DFT results

crystal; space group; method; result
C₁₇H₁₅BF₂N₂O₂; P-1; r²SCAN + spin-orbit coupling; "valence-band spin-splitting energy 0.00 meV; valence-band spin-splitting coefficient α 0.00 eV Å; conduction-electron spin splitting 0.00 meV; linear spin-splitting coefficient of the conduction band 0.00 eV Å"
Na₄USe₅; I4/m; r²SCAN + spin-orbit coupling; "valence-band spin-splitting energy 0.00 meV; valence-band spin-splitting coefficient α 0.00 eV Å; conduction-electron spin splitting 0.00 meV; linear spin-splitting coefficient of the conduction band 0.00 eV Å"
C₁₆H₁₄N₂O₄Zn; P-1; r²SCAN + spin-orbit coupling; "valence-band spin-splitting energy 0.00 meV; valence-band spin-splitting coefficient α 0.00 eV Å; conduction-electron spin splitting 0.00 meV; linear spin-splitting coefficient of the conduction band 0.00 eV Å"
Ra₃CaF₈; I4/mmm; r²SCAN + spin-orbit coupling; "valence-band spin-splitting energy 0.00 meV; valence-band spin-splitting coefficient α 0.00 eV Å; conduction-electron spin splitting 0.00 meV; linear spin-splitting coefficient of the conduction band 0.00 eV Å"
HgAtF; P-1; r²SCAN + spin-orbit coupling; "valence-band spin-splitting energy 0.00 meV; valence-band spin-splitting coefficient α 0.00 eV Å; conduction-electron spin splitting 0.00 meV; linear spin-splitting coefficient of the conduction band 0.00 eV Å"
K₅NpS₆; C2/m; r²SCAN + spin-orbit coupling; "valence-band spin-splitting energy 0.00 meV; valence-band spin-splitting coefficient α 0.00 eV Å; conduction-electron spin splitting 0.00 meV; linear spin-splitting coefficient of the conduction band 0.00 eV Å"
Y(OH)₂F; P2₁/m; r²SCAN + spin-orbit coupling; "valence-band spin-splitting energy 0.00 meV; valence-band spin-splitting coefficient α 0.00 eV Å; conduction-electron spin splitting 0.00 meV; linear spin-splitting coefficient of the conduction band 0.00 eV Å"
NH₄(HBr)Br; Imm2; r²SCAN + spin-orbit coupling; "valence-band spin-splitting energy 20 meV; valence-band spin-splitting coefficient α 0.14 eV Å; conduction-electron spin splitting 0.00 meV"